Simulation summary

## K2CoH5 (space group P4/mmm)
PBE results
magnetic moment: 0.0 μ_B/atom

## RbSn₂Br₅ (space group I4/mcm)
r2SCAN+rVV10 results
magnetic moment: 0.0 μ_B/atom

## Li₄HfTe₄ (space group P2/m)
r2SCAN results
magnetic moment: 0.0 μ_B/atom

## NaAlTe₂ (space group C2/c)
r2SCAN+rVV10 results
magnetic moment: 0.0 μ_B/atom

## Y₂SeI₂ (space group P-3m1)
r2SCAN+rVV10 results
magnetic moment: 0.0 μ_B/atom

## Lu2IrH3 (space group Immm)
r2SCAN+rVV10 results
magnetic moment: 0.0 μ_B/atom

## CdAu₂Se₄ (space group P-4)
r2SCAN+rVV10 results
magnetic moment: 0.0 μ_B/atom

## PbSnBi₂ (space group R-3m)
r2SCAN results
magnetic moment: 0.0 μ_B/atom